Simulation summary

At the GAM level, cubic Ca4Po3Te in Pm-3m shows a longitudinal speed of sound in a polycrystal of 3.201 km/s, a transverse speed of sound in a polycrystal of 1.868 km/s and an elastic Debye temperature of 185.5 K.
At the PBEsol level, a S dopant on an As site (SAs) (site 3 of 5) in monoclinic ordered In0.5Al0.5As0.625Sb0.375 in Cm (sublattice concentration 1/10) (remark: doubtful: it relaxed to a cell whose proportions differ from the given one's by over 8%) shows a calculated gap between filled and empty levels of 0.000 eV.
According to TPSS, the (11-20) surface of Zr2N2S in P-3m1 (3.6 Å film) has an ionization energy of 4.63 eV.
At the PBEsol level, a tetragonal Y2Sb(100) slab in P4/nmm (8.8 Å slab) shows a density of states within about 0.2 eV of the Fermi level of 1.172 states/eV per atom.
At the PBEsol level, an orthorhombic Mg8AuAl2(001) slab in Immm (7.1 Å slab) (remark: doubtful) shows a density of states within about 0.2 eV of the Fermi level of 0.581 states/eV per atom.
At the HSE06 level, a neutral La vacancy defect (VLa) in tetragonal LaPtInGa2 in P4/nmm (supercell of 30 atoms) shows a density of states within about 0.4 eV of the Fermi level of 0.401 states/eV per atom.
At the PBEsol level, the (010) surface of InGa2Al2P5 in Cm (5.9 Å film) shows a surface energy of 0.93 J/m2.
Experimentally, Mo2C (Pbcn) has a formation enthalpy of -52.3 kJ/mol, or -0.181 eV/atom (orthorhombic, 298 K). According to r2SCAN, Mo2C in Pbcn has an energy of formation of -0.17 eV/atom.